Formula, Space group, Case, Method, Remark, ⁶⁷Zn HFC tensor eigenvalue of least magnitude [MHz], Principal component of A(⁶⁷Zn) with the second-largest absolute value [MHz], ⁶⁷Zn A-tensor principal value (largest by magnitude) [MHz]
wurtzite ZnO, P63mc, "Bi on Zn's site, charge +2, spin 1/2, about C3v symmetry, nucleus: Zn with 4 O at 1.93 to 2.08 Å, 2.08 Å from the atom with the most spin, mean of 3 alike", DFT-HSE06, the isotropic part lacks core polarization, -3.25, -4.39, -4.43